r2SCAN+rVV10 gives one CO2 molecule in low-density SiO2 glass (lowest-energy interstitial site of one cell, centre 3.18 Å from the nearest pristine host atom, shortest nonbonded contact O···O 2.97 Å, static configuration) (remark: the glass is a bond-switching model) a QTAIM charge of the molecule of -0.02 e, a largest bond distance within the molecule of 1.169 Å, a maximum displacement d_max of any glass atom of 0.05 Å and a host strain energy of 0.01 eV.